Computed values

MGGAC gives moganite (silicon(IV) oxide) (ε_[100] = +1.5%, uniaxial) a mean electron effective mass of 0.51 m_e. As measured, SiO2 (amorphous) has an electron mass of 0.5 m_e (film, tunnelling effective mass, thermally grown thin oxide, Fowler-Nordheim tunnelling).
BEEF-vdW gives C2Si5Sn3 [Cm] (ε_[010] = +1%, uniaxial) a calculated band gap of 0.00 eV.
PET-OMat-S+D3(BJ) (machine-learned potential) gives BaScAuTe3 [Cmcm] a volume of 29.3 Å³/atom.
EAM (force field) gives FePtTaTi [F-43m] a volume of 15.2 Å³/atom.
DFT-PBEsol gives AsNbSn [P4/nmm] a density of states within about 0.2 eV of the Fermi level of 0.371 states/eV per atom, a shear modulus (Hill average) of 40.29 GPa, a Young's modulus (Hill average) of 109.5 GPa, an elastic constant C11 of 210.7 GPa, an elastic constant C12 of 111.4 GPa and an elastic constant C13 of 63.04 GPa.
DFT-r2SCAN gives chromium(III) nitride (CrN) [I4/mmm] (under biaxial strain of +1% in the (110) plane) a strain normal to the (110) plane of -0.289 %.
DFT-HSE06 predicts that Hf2KO6Pb [C2/c] has a calculated band gap of 0.00 eV.
DFT-HSE06 gives Ba4Ta2O9 [P63/m] a calculated band gap of 5.66 eV.